Computed values

DFT-r2SCAN run on Er₄Ni₃Ga (Pmm2) finished: bulk modulus K = 83 GPa
r2SCAN+rVV10 run on InGaAsP (I2₁2₁2₁) finished: bulk modulus K = 73 GPa